Simulation summary

La2O6ScY [P-6m2] by MACE-MPA-0+D3(BJ) (machine-learned potential) => elastic stiffness c44 23.97 GPa, highest Γ-point phonon frequency of the simulation cell 628.1 cm^-1, excess enthalpy over a mechanical mixture of P-6m2 LaYO3 and P-6m2 LaScO3 17.70 meV/atom, Poisson's ratio from the Hill-averaged bulk and shear moduli 0.358, isotropic aggregate VP 5.961 km s⁻¹, transverse acoustic velocity vT in polycrystalline form 2.805 km s⁻¹
AgAlS4Sn [I-4], under biaxial strain of -0.8% in the (001) plane by r²SCAN (remark: without LO-TO splitting) => ω_max(Γ) 446 cm^-1